Compound; Case; Functional; Remark; Hill bulk modulus [GPa]; Hill shear modulus [GPa]
monoclinic (P21/c) Hf0.5Zr0.5O2 with Y on 3.12% of the cation sites and H on 1.56% of the anion sites; stress-free, one quasi-random Zr16Hf15YO63H cell; r²SCAN+rVV10; not checked against measurements; 183; 96
W-doped monoclinic HfO₂ (P21/c) with 12.5% of cation sites doped and charge-compensating cation vacancies on 6.25% of cation sites; fully relaxed, single Hf₂₆W₄O₆₄ SQS; r²SCAN+rVV10; not checked against measurements; 164; 85
polar orthorhombic HfO₂ (space group 29) with cation-site Sr at 6.25% and compensating O vacancies on 3.12% of the O sublattice; fully relaxed, single Hf₃₀Sr₂O₆₂ SQS; GGA-PBEsol; not checked against measurements; 197; 97
polar orthorhombic (Pca21) Hf0.5Zr0.5O2 with Si on 3.12% of the cation sites and uncompensated vacancies on 1.56% of the O sites; stress-free, one quasi-random Zr16Hf15SiO63 cell; r²SCAN+rVV10; not checked against measurements; 201; 107